Calculated properties

We ran MACE-MPA-0 (machine-learned potential) on VPdGe in P-62m (remark: not the ground state; doubtful: it relaxed to a cell whose proportions differ from the given one's by over 8%) and found that its elastic constant C44 is 93.08 GPa, its Poisson's ratio (Hill average) is 0.320, its longitudinal speed of sound in a polycrystal is 5.212 km/s, its transverse speed of sound in a polycrystal is 2.682 km/s and its elastic Debye temperature is 363.4 K.